DFT results

an optimally tuned hybrid (PBE-based) predicts that Na2ZnSiO4 (space group Pc) has a tuned fraction of short-range exact exchange of 34.8 % and a spread of the WF selected for tuning of 0.88 Å². an optimally tuned hybrid (PBE-based) predicts that Ag2Ta4O11 (space group R-3c) has a tuned fraction of short-range exact exchange of 46.3 % and a spread of the WF selected for tuning of 0.69 Å².